compound	symmetry	system	method	remark	result
TiCu3	No. 59	-0.5% uniaxial strain along [100]	r²SCAN	-	volume 13 Å³/atom
Nb4CuGa	I422	-	r²SCAN	without LO-TO splitting	highest zone-center phonon 285 cm-1
Pb3Sn2S3Se2	R3m	at 2 GPa	r²SCAN	-	lowest optical phonon at the zone centre (negative if imaginary) 29.10 cm⁻¹
SrAu2Ge2	I4/mmm	-	PBEsol	doubtful	Drude plasma energy (along c) 4.334 eV